Calculated properties

Sr3MgV2O9 in P-3m1, compare: mixture | PBEsol against the same mixture | energy above the competing phase assemblage at the GGA-PBEsol level: 75 meV/atom
ScNiC2 in P4/nmm | DFT-r2SCAN | theoretical energy gap: 0.00 eV
Hf5Pt19 in P-62m, (21-30) surface | DFT-r2SCAN | surface energy σ: 2.08 J/m^2
SiC: 4H-SiC with 3 Si added and 2 C removed, structure 8c64a4 | Our DFT code (PBEsol) | total energy change from the initial state: -2.02 eV
cubic BaTiO3 in Pm-3m, cubic, compare: structure | RPBE | RPBE band gap: 1.76 eV [expt.: band gap = 3.41 eV (thermal gap from high-temperature equilibrium conductivity (above 600 C), conductivity minimum vs PO2)]
Ac2RuTl in P4/mmm, tetragonal | r2SCAN+rVV10 | ΔHf: -0.20 eV/atom
β-MoGe2 in I4/mmm, (101) surface | DFT-PBE | surface energy σ: 1.51 J/m^2
Ba2Rh3Cu in R-3m | DFT-r2SCAN | ΔHf: -0.16 eV/atom
Ca2NiPt in Pm-3m, cubic | DFT-r2SCAN | density: 6.78 g/cm3 | energy relative to competing phases: 210 meV/atom | cohesion energy: 4.04 eV/atom | Fermi-level density of states: 0.32 per eV per atom
Ca–O pair in AlN | HSE06 with charge correction, and PBE+U band edges corrected to HSE06 | energy of the defect level above the VB edge: 0.7626 eV
L12 Pt3Sn | r2SCAN+rVV10 | magnetic moment: 0.00 μB per atom
Cs3Ir2Br9 in P-3m1, trigonal | r2SCAN+rVV10 | magnetic moment: 0.00 μB per atom
MgO: MgO with 2 B and 1 N added, and 1 Mg and 1 O removed, in charge state +1, structure a2d6cc | Our DFT code (PBEsol) | total energy change from the initial state: -5.48 eV
Li-doped CdTe (10^20.7 cm⁻³) grown at 1000 °C with an anion share of 0 | Our DFT code (r2SCAN) | decimal logarithm of the hole number density per cubic centimetre: 18.31 | log10 of the compensating charge density in cm⁻³: 20.14 | decimal logarithm of the solubility in atoms per cubic centimetre: 21.39 | dopant supersaturation: -0.111 eV
Nb-doped WS2 (10^19.7 cm⁻³) grown at 800 °C with an anion share of 0.88 | VASP (PBEsol with hybrid band edges) | decimal logarithm of the hole number density per cubic centimetre: 18.52 | acceptor binding energy: 0.186 eV | decimal logarithm of the solubility in atoms per cubic centimetre: 20.40 | dopant supersaturation: -0.436 eV
Cd2P2O7 in P41212, tetragonal | DFT-r2SCAN | ΔHf: -2.09 eV/atom
Mg2ScSbO6 in R3, rhombohedral | DFT-r2SCAN | density: 4.71 g/cm3 | energy relative to competing phases: -4 meV/atom | cohesion energy: 5.45 eV/atom
Sr4P6ON12 in I-43m, cubic | DFT-r2SCAN | magnetic moment: 0.00 μB per atom
Co2TaSn in Fm-3m, cubic | DFT-r2SCAN | Wulff-shape surface energy Σγ_hkl A_hkl/ΣA_hkl: 1.63 J/m^2 | flatness of the Wulff construction: 1 | degree of elongation of the equilibrium particle shape: 1 | formation energy ΔEf for a 5 nm crystallite: 0.098 eV/atom
cubic double perovskite Sr2AlSbO6 | r2SCAN+rVV10 | volume: 11.6 Å³ per atom
BeScAlO4 in Pnma | G₀W₀@r2SCAN | smallest direct quasiparticle gap from G0W0 on top of r2SCAN: 8.17 eV | r2SCAN-based G0W0 direct–fundamental gap difference: 0.00 eV
NaHf3Pd4Pt in P4/nmm, tetragonal | r2SCAN+rVV10 | ΔHf: -0.74 eV/atom
Li2PdGa (110) in F-43m, cubic | r2SCAN+rVV10 | surface energy σ: 1.12 J/m^2
NaLiMoO4 in Cmcm | DFT-r2SCAN | density: 3.37 g/cm3 | cohesion energy: 5.05 eV/atom